1. hydrogen-free silicon oxycarbide glass with 9 atomic percent carbon (simulated as Si$_{42}$C$_{10}$O$_{64}$), one N2 molecule, most favorable site in one cell, center to nearest glass atom 3.45 Å before insertion, shortest contact after insertion 3.27 Å for N–O: r²SCAN+rVV10 (remark: not checked against measurements; the glass is a bond-switching model; for the intact gas, which may also react with the glass) gas insertion energy E$_{ins}$ (w.r.t. the free gas, negative for binding) -0.32 eV, zero-point energy (ZPE) contribution to the energy of solution 0.02 eV